alpha-BaZrP₂O₈
functional: r2SCAN meta-GGA
band gap Eg neglecting spin-orbit coupling (r2SCAN): 4.97 eV

ordered Cs₁.₅K₀.₅SeO₃ (space group P3̄m1)
functional: r2SCAN meta-GGA
band gap Eg neglecting spin-orbit coupling (r2SCAN): 4.62 eV